Computed values

crystal & symmetry & system & functional & vacuum work function [eV] \\
\hline
Ni$_{4}$Ga$_{4}$Sn & #129 & (001)-oriented surface, spin-unpolarized & r²SCAN & 4.57 \\
ZnAl$_{7}$As$_{8}$ & #216 & (110)-oriented surface & r²SCAN & 5.25 \\
Pb2Ti12W6N21 & P-3 & (0001) surface & r²SCAN & 2.54 \\
Nb$_{2}$Fe$_{2}$CoSi & #63 & (001)-oriented surface & r²SCAN & 4.07 \\
RhCuAs & #62 & (100)-oriented surface & r²SCAN & 4.53 \\
AlTi$_{2}$S$_{6}$ & #162 & (0001)-oriented surface & vdW-DF3-opt2 & 6.62 \\
Ta5C4 & I4/mmm & (001) surface & r²SCAN & 3.21 \\
Ac$_{5}$Si$_{3}$ & #193 & (10$\bar{1}$2)-oriented surface & r²SCAN & 2.84 \\
AlB2-type magnesium diboride & #191 & (11$\bar{2}$2)-oriented surface & r²SCAN & 3.82 \\
CoNi3Si8 & I4/mmm & (112) surface, no spin & r²SCAN & 4.81 \\
Ti$_{3}$C$_{2}$N & #164 & (01$\bar{1}$2)-oriented surface & r²SCAN & 3.68 \\
RbThS$_{2}$ & #166 & (0001)-oriented surface & r²SCAN & 2.02 \\
Ba3Pt2 & R-3 & (10-11) surface & r²SCAN+rVV10 & 2.53 \\
ScTiPd2Sn2 & P-4m2 & (112) surface & LDA & 4.38 \\
WPd8 & I4/mmm & (411) surface & r²SCAN & 4.81 \\
Pt$_{2}$Zn & #51 & (201)-oriented surface & GGA-PBEsol & 5.18 \\
Ca$_{2}$Pd$_{6}$B & #225 & (111)-oriented surface & r²SCAN & 3.90 \\
Ir$_{2}$SnSb & #187 & (11$\bar{2}$0)-oriented surface & r²SCAN & 4.74 \\
Zr$_{3}$Ta$_{2}$Ga$_{3}$C & #63 & (011)-oriented surface & r²SCAN & 3.76 \\
Mg$_{2}$CrN$_{3}$ & #2 & (12$\bar{1}$)-oriented surface & r²SCAN & 3.83 \\
Ti4N5H & I4 & (130) surface & r²SCAN & 3.35 \\
Pt$_{2}$B & #194 & (10$\bar{1}$3)-oriented surface & r²SCAN & 5.21 \\
FeNiPt$_{2}$ & #123 & (110)-oriented surface & r²SCAN & 4.66 \\
NbNi$_{4}$As$_{2}$ & #136 & (211)-oriented surface, spin-unpolarized & r²SCAN & 4.73 \\
ScNiGa$_{5}$ & #123 & (102)-oriented surface, spin-unpolarized & r²SCAN & 4.28 \\
ScTi$_{2}$Mo$_{2}$Tc$_{2}$ & #166 & (01$\bar{1}$2)-oriented surface & r²SCAN & 3.21 \\
NiRhAl2 & Fm-3m & (331) surface, no spin & r²SCAN+rVV10 & 4.75 \\
Au$_{2}$GaAl$_{3}$ & #224 & (111)-oriented surface & r²SCAN & 4.28 \\
PtTlSb & #216 & (100)-oriented surface & r²SCAN+rVV10 & 4.25 \\
Ti$_{9}$O$_{2}$N$_{8}$ & #12 & (001)-oriented surface & r²SCAN & 3.35 \\
AgTe & #164 & (10$\bar{1}$3)-oriented surface & r²SCAN+D4 & 4.99 \\
Hf5TiC6 & C2/m & (131) surface & r²SCAN & 4.20 \\